In experiments on IBr (Cmc21), the density is 4.4 g/cm³. According to HSE06+D3, IBr (Cmcm) has a calculated direct gap E$_g$^dir of 2.57 eV, a calculated density of 4.80 g/cc and an energy above the convex hull of competing phases of -32 meV per atom.

According to HSEsol, CsLuCdSe3 (Cmcm) has a calculated band-gap energy of 3.04 eV.